Computed values

## intermetallic TaW2Cr (space group #44)
MACE-MPA-0 (machine-learned potential) results
shear modulus (Hill average): 116.7 GPa
Young's modulus (Hill average): 309.4 GPa
Poisson's ratio (Hill average): 0.326
longitudinal speed of sound in a polycrystal: 5.307 km/s
transverse speed of sound in a polycrystal: 2.696 km/s
elastic Debye temperature: 360.5 K

## In2Ga2Te5Se (space group Cm)
rVV10 results
shear modulus (Hill average): 10.47 GPa
Young's modulus (Hill average): 27.95 GPa
highest zone-centre vibration of the computed cell: 214.6 cm⁻¹
energy of mixing from InGaSe3 and InGaTe3 in the Cmc21 structure: 17.17 meV/atom
Poisson's ratio (Hill average): 0.335

## Hf3S4Se2 (space group P31m)
MACE-MPA-0+D3(BJ) (machine-learned potential) results
shear modulus (Hill average): 25.54 GPa
Young's modulus (Hill average): 63.00 GPa
elastic constant C11: 139.9 GPa
elastic constant C12: 25.78 GPa
elastic constant C13: 9.52 GPa
elastic constant C33: 43.83 GPa

## MgHgS2 (space group Cm)
PET-OMAD-S (machine-learned potential) results
shear modulus (Hill average): 20.27 GPa
Young's modulus (Hill average): 53.97 GPa
Poisson's ratio (Hill average): 0.332
longitudinal speed of sound in a polycrystal: 3.804 km/s
transverse speed of sound in a polycrystal: 1.909 km/s
elastic Debye temperature: 229.0 K

## KLiHgF6 (space group P312)
PET-MAD-S 1.6 (machine-learned potential) results
shear modulus (Hill average): 11.31 GPa
Young's modulus (Hill average): 30.10 GPa
elastic constant C11: 48.93 GPa
elastic constant C12: 27.11 GPa
elastic constant C13: 19.20 GPa
elastic constant C33: 40.93 GPa

## Sr3CaPt6Cu2 (space group R3m)
PET-OMat-S (machine-learned potential) results
shear modulus (Hill average): 44.81 GPa
Young's modulus (Hill average): 117.4 GPa
highest zone-centre vibration of the computed cell: 202.3 cm⁻¹
energy of mixing from Ca2Pt3Cu and Sr2Pt3Cu in the R-3m structure: 4.643 meV/atom
Poisson's ratio (Hill average): 0.310
longitudinal speed of sound in a polycrystal: 3.789 km/s

## ScPS2Se2 (space group #5)
PET-OMat-S+D3(BJ) (machine-learned potential) results
shear modulus (Hill average): 20.75 GPa
Young's modulus (Hill average): 51.06 GPa
Poisson's ratio (Hill average): 0.231
longitudinal speed of sound in a polycrystal: 4.107 km/s
transverse speed of sound in a polycrystal: 2.430 km/s
elastic Debye temperature: 279.9 K

## Mg4STe2Se (space group #6)
GGA-PBEsol results
shear modulus (Hill average): 13.81 GPa
Young's modulus (Hill average): 37.39 GPa
highest zone-centre vibration of the computed cell: 326.9 cm⁻¹
energy of mixing from Mg4STe3 and Mg4SSe3 in the Amm2 structure: 15.30 meV/atom
Poisson's ratio (Hill average): 0.353
longitudinal speed of sound in a polycrystal: 4.252 km/s